Calculated properties

Crystal	Symmetry	Method	Formation energy from the elements [eV/atom]	measured
KReO4	I41/a	r²SCAN	-2.05	formation enthalpy = -1097 kJ/mol (298 K)
rhombohedral CrMn3O6	R-3, No. 148	r2SCAN+U	-2.06	-
trigonal InPbCsBr6	P312, No. 149	r2SCAN+rVV10	-1.23	-
C24H12I4N2	P-1	r2SCAN+rVV10	0.21	-